Relaxed structures from a DFT study of ZrCpCl3 adsorbed on Al-terminated D023-ZrAl3(110)

They can include metastable forms and reference structures, such as a clean host or a free molecule. Learned potentials proposed many of the starting structures, and made any amorphous part.

A slab (Al66C5Cl3H5Zr19), relaxed in rev-vdW-DF2 with the first 48 atoms held:
98
Lattice="12.1265 0 0 -0.2084 12.1247 0 0 0 27.5" pbc="T T F"
Al 6.063 0 6
Al 0.993 1.01 6
Al 8.05 2.021 6
Al 2.979 3.031 6
Al 10.036 4.042 6
Al 4.966 5.052 6
Al -0.104 6.062 6
Al 6.952 7.073 6
Al 1.882 8.083 6
Al 8.938 9.094 6
Al 3.869 10.104 6
Al 10.925 11.114 6
Al 3.529 0.505 7.417
Zr 10.662 1.439 7.417
Zr 5.437 2.602 7.417
Al 0.444 3.537 7.417
Al 7.502 4.546 7.417
Zr 2.508 5.481 7.417
Zr 9.41 6.644 7.417
Al 4.416 7.579 7.417
Al 11.474 8.588 7.417
Zr 6.481 9.523 7.417
Zr 1.256 10.685 7.417
Al 8.389 11.62 7.417
Al 6.063 0 8.834
Al 0.993 1.01 8.834
Al 8.05 2.021 8.834
Al 2.979 3.031 8.834
Al 10.036 4.042 8.834
Al 4.966 5.052 8.834
Al -0.104 6.062 8.834
Al 6.952 7.073 8.834
Al 1.882 8.083 8.834
Al 8.938 9.094 8.834
Al 3.869 10.104 8.834
Al 10.925 11.114 8.834
Zr 3.451 0.581 10.25
Al 10.584 1.516 10.25
Al 5.515 2.525 10.25
Zr 0.522 3.46 10.25
Zr 7.423 4.623 10.25
Al 2.43 5.558 10.25
Al 9.488 6.567 10.25
Zr 4.495 7.502 10.25
Zr 11.396 8.665 10.25
Al 6.403 9.599 10.25
Al 1.334 10.608 10.25
Zr 8.467 11.543 10.25
Al 8.049 2.02 11.565
Al 10.035 4.052 11.602
Al 12.009 6.06 11.606
Al 1.873 8.087 11.555
Al 3.873 10.107 11.582
Al 5.852 12.12 11.581
Al 1.009 1.035 11.724
Al 2.955 3.018 11.724
Al 4.954 5.046 11.673
Al 6.949 7.063 11.692
Al 8.962 9.103 11.719
Al 10.926 11.116 11.694
Zr 10.646 1.457 13.05
Zr 5.442 2.579 13.042
Zr 2.475 5.509 13.037
Zr 6.493 9.528 13.044
Zr 1.284 10.691 13.032
Zr 9.4 6.625 13.094
Al 11.418 8.656 13.348
Al 3.464 0.577 13.422
Al 0.477 3.516 13.425
Al 7.387 4.617 13.392
Al 4.494 7.513 13.374
Al 8.482 11.518 13.46
Al 8.034 1.994 14.195
Al 1.924 8.127 14.184
Al 3.897 10.111 14.232
Al 5.867 12.104 14.231
Al 10.006 4.029 14.261
Al -0.082 6.13 14.344
Al 4.897 5.018 14.442
Al 6.938 7.124 14.544
Al 10.973 11.126 14.482
Al 1.003 1.043 14.552
Al 2.947 3.031 14.55
Al 8.965 9.038 14.68
Zr 9.419 6.175 16.416
H 9.887 2.873 16.564
Cl 11.953 6.81 16.593
Cl 6.802 6.786 16.787
Cl 9.345 8.761 16.993
C 9.692 3.735 17.199
H 7.451 3.858 17.23
C 8.411 4.213 17.6
H 11.746 4.337 17.82
C 10.672 4.46 17.92
C 8.615 5.204 18.6
C 10.009 5.37 18.781
H 7.838 5.758 19.118
H 10.488 6.084 19.448

A slab (Al66C5Cl3H5Zr19), relaxed in rev-vdW-DF2 with the first 48 atoms held:
98
Lattice="12.1265 0 0 -0.2084 12.1247 0 0 0 27.5" pbc="T T F"
Al 6.063 0 6
Al 0.993 1.01 6
Al 8.05 2.021 6
Al 2.979 3.031 6
Al 10.036 4.042 6
Al 4.966 5.052 6
Al -0.104 6.062 6
Al 6.952 7.073 6
Al 1.882 8.083 6
Al 8.938 9.094 6
Al 3.869 10.104 6
Al 10.925 11.114 6
Al 3.529 0.505 7.417
Zr 10.662 1.439 7.417
Zr 5.437 2.602 7.417
Al 0.444 3.537 7.417
Al 7.502 4.546 7.417
Zr 2.508 5.481 7.417
Zr 9.41 6.644 7.417
Al 4.416 7.579 7.417
Al 11.474 8.588 7.417
Zr 6.481 9.523 7.417
Zr 1.256 10.685 7.417
Al 8.389 11.62 7.417
Al 6.063 0 8.834
Al 0.993 1.01 8.834
Al 8.05 2.021 8.834
Al 2.979 3.031 8.834
Al 10.036 4.042 8.834
Al 4.966 5.052 8.834
Al -0.104 6.062 8.834
Al 6.952 7.073 8.834
Al 1.882 8.083 8.834
Al 8.938 9.094 8.834
Al 3.869 10.104 8.834
Al 10.925 11.114 8.834
Zr 3.451 0.581 10.25
Al 10.584 1.516 10.25
Al 5.515 2.525 10.25
Zr 0.522 3.46 10.25
Zr 7.423 4.623 10.25
Al 2.43 5.558 10.25
Al 9.488 6.567 10.25
Zr 4.495 7.502 10.25
Zr 11.396 8.665 10.25
Al 6.403 9.599 10.25
Al 1.334 10.608 10.25
Zr 8.467 11.543 10.25
Al 8.049 2.02 11.566
Al 10.035 4.052 11.601
Al 12.009 6.06 11.606
Al 1.873 8.087 11.554
Al 3.874 10.107 11.582
Al 5.852 12.119 11.581
Al 1.009 1.035 11.724
Al 2.955 3.018 11.724
Al 4.955 5.046 11.673
Al 6.949 7.063 11.692
Al 8.962 9.103 11.719
Al 10.926 11.116 11.694
Zr 10.647 1.457 13.049
Zr 5.442 2.578 13.042
Zr 2.476 5.509 13.037
Zr 6.493 9.527 13.045
Zr 1.284 10.691 13.032
Zr 9.401 6.624 13.094
Al 11.418 8.656 13.348
Al 3.465 0.576 13.422
Al 0.478 3.517 13.425
Al 7.388 4.616 13.39
Al 4.496 7.513 13.376
Al 8.483 11.518 13.459
Al 8.035 1.993 14.197
Al 1.925 8.127 14.183
Al 3.898 10.111 14.231
Al 5.868 12.104 14.231
Al 10.007 4.03 14.26
Al -0.08 6.132 14.343
Al 4.899 5.017 14.443
Al 6.94 7.123 14.544
Al 10.974 11.126 14.482
Al 1.004 1.043 14.552
Al 2.948 3.031 14.551
Al 8.965 9.038 14.682
Zr 9.429 6.177 16.414
H 10.011 2.889 16.551
Cl 11.956 6.833 16.589
Cl 6.809 6.764 16.786
Cl 9.336 8.761 16.996
C 9.769 3.743 17.183
H 7.523 3.787 17.161
C 8.461 4.171 17.558
H 11.784 4.406 17.865
C 10.704 4.492 17.937
C 8.606 5.156 18.573
C 9.989 5.371 18.789
H 7.797 5.674 19.079
H 10.425 6.092 19.476

A slab (Al66C5Cl3H5Zr19), relaxed in rev-vdW-DF2 with the first 48 atoms held:
98
Lattice="12.1265 0 0 -0.2084 12.1247 0 0 0 27.5" pbc="T T F"
Al 6.063 0 6
Al 0.993 1.01 6
Al 8.05 2.021 6
Al 2.979 3.031 6
Al 10.036 4.042 6
Al 4.966 5.052 6
Al -0.104 6.062 6
Al 6.952 7.073 6
Al 1.882 8.083 6
Al 8.938 9.094 6
Al 3.869 10.104 6
Al 10.925 11.114 6
Al 3.529 0.505 7.417
Zr 10.662 1.439 7.417
Zr 5.437 2.602 7.417
Al 0.444 3.537 7.417
Al 7.502 4.546 7.417
Zr 2.508 5.481 7.417
Zr 9.41 6.644 7.417
Al 4.416 7.579 7.417
Al 11.474 8.588 7.417
Zr 6.481 9.523 7.417
Zr 1.256 10.685 7.417
Al 8.389 11.62 7.417
Al 6.063 0 8.834
Al 0.993 1.01 8.834
Al 8.05 2.021 8.834
Al 2.979 3.031 8.834
Al 10.036 4.042 8.834
Al 4.966 5.052 8.834
Al -0.104 6.062 8.834
Al 6.952 7.073 8.834
Al 1.882 8.083 8.834
Al 8.938 9.094 8.834
Al 3.869 10.104 8.834
Al 10.925 11.114 8.834
Zr 3.451 0.581 10.25
Al 10.584 1.516 10.25
Al 5.515 2.525 10.25
Zr 0.522 3.46 10.25
Zr 7.423 4.623 10.25
Al 2.43 5.558 10.25
Al 9.488 6.567 10.25
Zr 4.495 7.502 10.25
Zr 11.396 8.665 10.25
Al 6.403 9.599 10.25
Al 1.334 10.608 10.25
Zr 8.467 11.543 10.25
Al 8.06 2.01 11.625
Al 10.048 4.044 11.566
Al -0.103 6.066 11.584
Al 1.878 8.083 11.587
Al 3.864 10.099 11.552
Al 5.844 12.117 11.588
Al 1.004 1.023 11.698
Al 2.974 3.019 11.714
Al 4.986 5.058 11.718
Al 6.938 7.071 11.704
Al 8.943 9.12 11.736
Al 10.906 11.109 11.7
Zr 10.677 1.458 13.015
Zr 5.465 2.581 13.038
Zr 2.499 5.498 13.04
Zr 9.405 6.649 13.05
Zr 6.455 9.532 13.063
Zr 1.216 10.694 13.066
Al 8.395 11.634 13.318
Al 3.47 0.561 13.366
Al 0.522 3.486 13.398
Al 7.461 4.574 13.416
Al 4.478 7.503 13.426
Al 11.376 8.673 13.437
Al 10.063 4.049 14.202
Al 12.02 6.073 14.236
Al 1.857 8.082 14.238
Al 3.812 10.073 14.177
Al 5.995 0.005 14.316
Al 8.07 2.047 14.434
Al 1.031 1.054 14.493
Al 2.998 3.022 14.518
Al 4.975 5.029 14.528
Al 6.946 7.021 14.501
Al 8.889 9.076 14.584
Al 10.905 11.148 14.644
Zr 8.215 11.111 16.488
Cl 5.631 11.898 16.589
Cl 8.386 1.692 16.725
Cl 10.76 11.756 16.868
H 8.469 7.85 16.965
H 6.064 9.012 17.417
C 8.289 8.772 17.516
C 7.022 9.351 17.802
H 10.344 9.345 18.163
C 9.274 9.527 18.197
C 7.233 10.442 18.691
C 8.623 10.565 18.918
H 6.463 11.092 19.098
H 9.109 11.326 19.524

A slab (Al66C5Cl3H5Zr19), relaxed in rev-vdW-DF2 with the first 48 atoms held:
98
Lattice="12.1265 0 0 -0.2084 12.1247 0 0 0 27.5" pbc="T T F"
Al 6.063 0 6
Al 0.993 1.01 6
Al 8.05 2.021 6
Al 2.979 3.031 6
Al 10.036 4.042 6
Al 4.966 5.052 6
Al -0.104 6.062 6
Al 6.952 7.073 6
Al 1.882 8.083 6
Al 8.938 9.094 6
Al 3.869 10.104 6
Al 10.925 11.114 6
Al 3.529 0.505 7.417
Zr 10.662 1.439 7.417
Zr 5.437 2.602 7.417
Al 0.444 3.537 7.417
Al 7.502 4.546 7.417
Zr 2.508 5.481 7.417
Zr 9.41 6.644 7.417
Al 4.416 7.579 7.417
Al 11.474 8.588 7.417
Zr 6.481 9.523 7.417
Zr 1.256 10.685 7.417
Al 8.389 11.62 7.417
Al 6.063 0 8.834
Al 0.993 1.01 8.834
Al 8.05 2.021 8.834
Al 2.979 3.031 8.834
Al 10.036 4.042 8.834
Al 4.966 5.052 8.834
Al -0.104 6.062 8.834
Al 6.952 7.073 8.834
Al 1.882 8.083 8.834
Al 8.938 9.094 8.834
Al 3.869 10.104 8.834
Al 10.925 11.114 8.834
Zr 3.451 0.581 10.25
Al 10.584 1.516 10.25
Al 5.515 2.525 10.25
Zr 0.522 3.46 10.25
Zr 7.423 4.623 10.25
Al 2.43 5.558 10.25
Al 9.488 6.567 10.25
Zr 4.495 7.502 10.25
Zr 11.396 8.665 10.25
Al 6.403 9.599 10.25
Al 1.334 10.608 10.25
Zr 8.467 11.543 10.25
Al 6.055 0.001 11.61
Al 8.055 2.027 11.551
Al 10.041 4.045 11.581
Al -0.097 6.067 11.586
Al 1.881 8.078 11.555
Al 3.857 10.099 11.612
Al 0.998 1.009 11.694
Al 2.982 3.022 11.703
Al 4.981 5.068 11.707
Al 6.944 7.065 11.719
Al 8.947 9.108 11.722
Al 10.918 11.09 11.705
Zr 10.667 1.43 13.03
Zr 5.474 2.613 13.005
Zr 9.434 6.628 13.041
Zr 6.465 9.532 13.043
Zr 2.524 5.457 13.073
Zr 1.261 10.673 13.069
Al 3.47 0.604 13.334
Al 7.462 4.617 13.397
Al 4.476 7.523 13.41
Al 11.408 8.637 13.404
Al 8.431 11.564 13.411
Al 0.578 3.41 13.471
Al 8.088 2.051 14.176
Al 10.073 4.029 14.225
Al -0.095 6.028 14.237
Al 1.865 8.046 14.173
Al 3.868 10.12 14.267
Al 6.079 0.001 14.353
Al 5.024 5.071 14.509
Al 6.954 7.074 14.53
Al 8.933 9.094 14.53
Al 10.874 11.075 14.501
Al 0.908 0.939 14.605
Al 3.091 3.037 14.698
Zr 3.288 0.055 16.391
Cl 5.938 0.496 16.596
H 3.097 8.86 16.626
Cl 0.795 1.053 16.86
Cl 3.493 2.663 16.963
C 3.061 9.747 17.254
H 0.869 10.178 17.409
H 5.217 10.099 17.69
C 1.889 10.413 17.701
C 4.179 10.368 17.857
C 2.292 11.417 18.63
C 3.703 11.405 18.707
H 1.631 12.093 19.165
H 4.319 12.079 19.298

A slab (Al66C5Cl3H5Zr19), relaxed in rev-vdW-DF2 with the first 48 atoms held:
98
Lattice="12.1265 0 0 -0.2084 12.1247 0 0 0 27.5" pbc="T T F"
Al 6.063 0 6
Al 0.993 1.01 6
Al 8.05 2.021 6
Al 2.979 3.031 6
Al 10.036 4.042 6
Al 4.966 5.052 6
Al -0.104 6.062 6
Al 6.952 7.073 6
Al 1.882 8.083 6
Al 8.938 9.094 6
Al 3.869 10.104 6
Al 10.925 11.114 6
Al 3.529 0.505 7.417
Zr 10.662 1.439 7.417
Zr 5.437 2.602 7.417
Al 0.444 3.537 7.417
Al 7.502 4.546 7.417
Zr 2.508 5.481 7.417
Zr 9.41 6.644 7.417
Al 4.416 7.579 7.417
Al 11.474 8.588 7.417
Zr 6.481 9.523 7.417
Zr 1.256 10.685 7.417
Al 8.389 11.62 7.417
Al 6.063 0 8.834
Al 0.993 1.01 8.834
Al 8.05 2.021 8.834
Al 2.979 3.031 8.834
Al 10.036 4.042 8.834
Al 4.966 5.052 8.834
Al -0.104 6.062 8.834
Al 6.952 7.073 8.834
Al 1.882 8.083 8.834
Al 8.938 9.094 8.834
Al 3.869 10.104 8.834
Al 10.925 11.114 8.834
Zr 3.451 0.581 10.25
Al 10.584 1.516 10.25
Al 5.515 2.525 10.25
Zr 0.522 3.46 10.25
Zr 7.423 4.623 10.25
Al 2.43 5.558 10.25
Al 9.488 6.567 10.25
Zr 4.495 7.502 10.25
Zr 11.396 8.665 10.25
Al 6.403 9.599 10.25
Al 1.334 10.608 10.25
Zr 8.467 11.543 10.25
Al 6.063 0.002 11.58
Al 8.047 2.016 11.582
Al 10.04 4.03 11.561
Al -0.101 6.069 11.596
Al 1.879 8.075 11.616
Al 3.873 10.098 11.566
Al 0.996 1.002 11.693
Al 2.962 3.028 11.711
Al 4.963 5.072 11.704
Al 6.957 7.077 11.667
Al 8.965 9.11 11.716
Al 10.916 11.088 11.722
Zr 10.644 1.43 13.041
Zr 5.441 2.598 13.048
Zr 9.427 6.617 13.022
Zr 6.488 9.545 13.027
Zr 1.289 10.652 13.045
Zr 2.465 5.491 13.122
Al 4.489 7.523 13.322
Al 3.466 0.57 13.415
Al 0.461 3.466 13.386
Al 7.416 4.621 13.407
Al 11.478 8.591 13.391
Al 8.474 11.54 13.432
Al 6.077 0.009 14.232
Al 8.038 2.015 14.234
Al 9.985 4.011 14.195
Al 3.91 10.129 14.205
Al 11.964 6.029 14.339
Al 6.996 7.129 14.427
Al 1.968 8.101 14.42
Al 0.979 0.973 14.461
Al 2.998 3.043 14.513
Al 8.993 9.083 14.539
Al 10.943 11.061 14.545
Al 4.964 5.03 14.562
Zr 2.293 5.464 16.403
Cl 11.853 6.148 16.63
H 2.732 2.092 16.672
Cl 4.894 5.99 16.694
Cl 2.313 8.023 16.805
H 0.269 3.14 17.12
C 2.51 3.01 17.222
C 1.206 3.495 17.544
H 4.527 3.6 17.962
C 3.451 3.736 17.994
C 1.359 4.493 18.542
C 2.743 4.659 18.8
H 0.555 5.058 19.005
H 3.185 5.377 19.488
